{"compound": "cubic yttrium oxide", "system": "complex of interstitial H and a F substitutional on O, charge -1, spin 1/2, about C1 symmetry, nucleus: F with 4 Y at 2.35 to 2.46 Å and 1 H at 2.48 Å, part of the defect, 2.35 Å from the atom with the most spin", "method": "DD-PBE0 on HSE06 geometries", "isotropic part of the fluorine-19 hyperfine coupling [MHz]": 9.08, "¹⁹F dipolar hyperfine coupling T (A∥ = A_iso + 2T) [MHz]": 1.59, "net unpaired spin inside the atomic Voronoi polyhedron [electrons]": 0.004}
{"compound": "zircon (ZrSiO₄)", "system": "complex of a F substitutional on O and a F substitutional on O, charge +1, spin 1/2, about C2 symmetry, nucleus: F with 1 Si at 1.66 Å and 2 Zr at 2.32 to 2.51 Å, part of the defect, 2.32 Å from the atom with the most spin, mean of 2 alike", "method": "PBEsol on HSE06 geometries", "remark": "this charge is never the stable one; in a test radical the isotropic part was over 25% off the all-electron value", "isotropic part of the fluorine-19 hyperfine coupling [MHz]": 54.2, "¹⁹F dipolar hyperfine coupling T (A∥ = A_iso + 2T) [MHz]": 11.2}
{"compound": "c-indium oxide", "system": "complex of a Zn substitutional on In and a F substitutional on O, charge +1, spin 1/2, on the In site with 6 O at a mean 2.19 Å, about C1 symmetry, nucleus: F with 3 In at 2.18 to 2.35 Å, part of the defect, 3.65 Å from the atom with the most spin", "method": "PBEsol on HSE06 geometries", "remark": "in a test radical the isotropic part was over 25% off the all-electron value", "isotropic part of the fluorine-19 hyperfine coupling [MHz]": -6.34, "¹⁹F dipolar hyperfine coupling T (A∥ = A_iso + 2T) [MHz]": -0.37}